Computed values

- As1 Sc1 Ti1 (No. 129): r²SCAN (remark: the magnetic order is undecided) net magnetic moment 0.00 μB/atom
- Ti2TaC2 (C2/c): r²SCAN net magnetic moment 0.00 μB/atom